tetragonal MgHf12Al3 (space group P4/mmm), neutral vacant hafnium site (Va_Hf) (site 2 of 5), 32-atom cell | GGA-PBEsol | DOS near EF (about ±0.4 eV) 0.789 states/eV per atom
orthorhombic La2FeNiGe4 (space group Amm2), neutral vacant nickel site (Va_Ni), 32-atom cell | r2SCAN+rVV10 | DOS near EF (about ±0.4 eV) 0.508 states/eV per atom | degree of spin polarisation around EF -20.78 % | M_tot per cell 9.623 μ_B | maximum atom-resolved spin moment 2.400 μ_B
Ru3Co3CuNi (space group Pmm2) | r²SCAN | DOS near EF (about ±0.4 eV) 0.912 states/eV per atom | degree of spin polarisation around EF -3.81 % | maximum atom-resolved spin moment 2.041 μ_B
LaCu2Zn2 (space group I4/mmm), Pt substituting for Cu, 1 in 10 | HSE | DOS near EF (about ±0.4 eV) 0.504 states/eV per atom
monoclinic Ca3Mg2Al (space group P2/m) | DFT-LDA | DOS near EF (about ±0.4 eV) 0.723 states/eV per atom
monoclinic Pd4Cu3Sn2 (space group C2/m), neutral vacant tin site (Va_Sn), 36-atom cell | HISS | DOS near EF (about ±0.4 eV) 0.236 states/eV per atom
trigonal SrCaZn2Si2 (space group P-3m1), neutral interstitial silicon (Si_i), 24-atom cell | OFR2 | DOS near EF (about ±0.4 eV) 0.335 states/eV per atom
Ba4MgAg2 (space group P63/mmc), Cu substituting for Ag, 1 in 12 | HSE | DOS near EF (about ±0.4 eV) 0.830 states/eV per atom
tetragonal SrAuZn2Sn (space group I4mm) | DFT-LDA | DOS near EF (about ±0.4 eV) 0.382 states/eV per atom
monoclinic MnCo2CuN (space group P2/m) | HSE | DOS near EF (about ±0.4 eV) 0.180 states/eV per atom | degree of spin polarisation around EF -53.21 % | maximum atom-resolved spin moment 3.591 μ_B
orthorhombic NbAu (space group Cmme), molybdenum substituting for niobium (Mo_Nb), 1 in 16 | r²SCAN | DOS near EF (about ±0.4 eV) 0.607 states/eV per atom
tetragonal Ir4Ni5 (space group I4/mmm), neutral vacant nickel site (Va_Ni) (next to 6 Ir and 6 Ni), 27-atom cell | GGA-PBEsol | DOS near EF (about ±0.4 eV) 1.431 states/eV per atom